Computed values

Q: What does r²SCAN give for a Bi dopant on a Zn site (site 1 of 2) in CdMgSe4Zn2 (space group #156) (substitution level 1/8)?
A: The unit cell dimension a is 4.193 Å, the c-axis length is 13.71 Å, the ⟨d_NN⟩ (dopant site, 4-fold coordination) is 2.894 Å and the relative change in volume per atom is 3.942 %.